Simulation summary

SnGeO4 [Pmn21], neutral O vacancy (next to 2 Ge and 1 Sn), 24-atom cell, from the pure elements by MACE-MPA-0 (machine-learned potential) -> ΔE$_{f}$ 4.29 eV
W3MoRu2 [Amm2] by GGA-PBE (remark: doubtful: it includes the strain energy of another functional's geometry) -> ΔH$_{mix}$ relative to WMo (Amm2) and WRu (Amm2) 120.9 meV atom⁻¹
AgPb$_{4}$O$_{4}$Cl [#85], two-dimensional (2D) nanosheet, 1 layer by rev-vdW-DF2 -> calculated bandgap 2.66 eV
TlAgAl$_{2}$F$_{8}$ [#139] by GGA-PBE -> directional harmonic mean hole mass ⟨1/m$_{h}$*⟩⁻¹ 1.216 mₑ
VRuN(100) surface [#119], 8.1 Å film by GGA-PBE -> mean nearest-neighbour distance 2.004 angstrom, slab thickness d between the centres of the outermost atoms 6.348 angstrom, shortest interatomic distance d$_{min}$ 1.896 angstrom
SnGeSb$_{2}$Te$_{5}$(010) surface [#8], 9.3 Å film by PET-MAD-S 1.6 (machine-learned potential) -> surface energy per unit area 0.22 J/m^2
Si$_{2}$CGe [#160] by GGA-PBEsol -> density of states within about 0.2 eV of the Fermi energy 0.241 states/eV per atom, mean magnitude of the group velocity on the Fermi surface 8.307 10⁵ m/s
Zr3NbTi4Si8 [Pmm2] by r²SCAN -> calculated bandgap 0.00 eV
O3-potassium chromium disulfide by r²SCAN -> max. atomic spin moment m$_{s}$ 3.097 μB; vs lab value: ordered moment 3.04 μB (for Cr, powder neutron diffraction)
Al4BSbAs4 [Imm2] by PBE+D4 -> directional harmonic mean hole mass ⟨1/m$_{h}$*⟩⁻¹ 0.222 mₑ
Ta2VC3 [I4/mmm], (110) surface, 6.5 Å film by GGA-PBE (remark: doubtful: it includes the strain energy of another functional's geometry) -> surface energy per unit area 1.43 J/m^2
barium disilicide [#191] by GGA-PBEsol -> E$_{form}$ -0.42 eV atom⁻¹; vs lab value: BaSi2 (Pnma): formation enthalpy -36.6 kcal/mol (298 K)
CdHgZnS$_{3}$ [#44] by PBE0@PBE -> calculated lowest direct band-gap energy E$_{dir}$ 2.424 eV
lithium arsenide(111) surface [#221], 6.8 Å film by DFT-LDA (remark: doubtful: it includes the strain energy of another functional's geometry) -> surface energy per unit area 0.60 J/m^2
Th2Al [I4/mcm], (101) surface, 13.5 Å film by DFT-LDA -> density of states within about 0.2 eV of the Fermi energy 1.225 states/eV per atom
PbSnTe$_{2}$, slab cut parallel to the (110) plane, about 10 Å thick ({100} on the underlying cubic axes) by GGA-PBEsol -> conduction band minimum below the vacuum level 3.85 eV
SnSSe [#11], two-dimensional (2D) nanosheet, 2 layers by PBE+D3 -> energy of cleavage 0.33 J/m^2
CoRhAl$_{2}$(110) surface [#123], 6.2 Å film by r2SCAN+rVV10 (remark: doubtful) -> electron work function 4.92 eV
CSiO$_{4}$ [#109], Ga$_\text{C}$ defect, 12.5% Ga by r²SCAN -> calculated largest energy gap near the Fermi level 3.952 eV, calculated energy separation between the highest filled and lowest empty states 0.208 eV
TiW7 [P2/m], neutral Ti-on-W antisite (site 2 of 4), 32-atom cell, Ti-rich by GGA-PBE -> ΔE$_{f}$ 0.01 eV
InGa$_{4}$YN$_{6}$ [#156], As$_\text{N}$ defect (site 3 of 6), 1 in 18 by GGA-PBEsol -> substitutional energy 1.02 eV
hexagonal gallium nitride, V$_\text{Ga}^{0}$ defect, 36-atom cell, Ga-rich by DFT-LDA (remark: doubtful: it includes the strain energy of another functional's geometry) -> ΔE$_{f}$ 8.30 eV
ZrO2 [P42/nmc] by DFT-LDA (remark: doubtful: it includes the strain energy of another functional's geometry) -> E$_{form}$ -3.93 eV atom⁻¹; vs lab value: ZrO2 (phase not stated): formation enthalpy -1100.8 kJ/mol (298 K)
Bi2BrI5, sheet by GGA-PBEsol -> a-axis lattice constant 7.590 angstrom, b lattice parameter 12.92 angstrom, mean nearest-neighbour distance 2.996 angstrom, z$_{max}$ − z$_{min}$ of the atomic positions 3.661 angstrom, I–neighbour distance averaged over the 2 closest atoms 3.070 angstrom
TaAg4W3 [Im-3m] by GGA-PBE -> density 14.26 g cm⁻³, mean nearest-neighbour distance 2.802 angstrom, a-axis lattice constant 6.472 angstrom, Ta–neighbour distance averaged over the 8 closest atoms 2.802 angstrom, Ag–neighbour distance averaged over the 8 closest atoms 2.802 angstrom
SnSi$_{5}$C$_{6}$ [#156], P$_\text{C}$ defect (site 1 of 6), 1 in 18 by GGA-PBE -> a-axis lattice constant 3.217 angstrom, unit-cell edge length c 15.81 angstrom, average distance from the dopant site to its 4 nearest neighbors 2.207 angstrom, relative change in volume per atom 3.039 %
RuRhAl2 [P4/mmm], (110) surface, 8.4 Å film by GGA-PBEsol -> electron work function 4.80 eV
InGa$_{2}$P$_{3}$ [#36] by HSE06@PBE -> calculated bandgap 1.94 eV
Hf$_{2}$TiCN$_{2}$(11$\bar{2}$0) surface [#156], 6.3 Å film by r²SCAN -> surface energy per unit area 3.28 J/m^2
ordered Ta$_{0.5}$Nb$_{0.5}$N(100) surface [#44], 8.7 Å film by DFT-LDA -> surface energy per unit area 3.53 J/m^2
silicon nitride, slab cut parallel to the (0001) plane, about 7 Å thick by revTPSS -> conduction band minimum below the vacuum level 3.72 eV
YLuSiGeO$_{7}$ [#1] by SevenNet-l3i5 (machine-learned potential) -> polycrystalline shear wave velocity 3.192 km/s, elastic-constant Debye temperature T$_{D}$ 446.3 K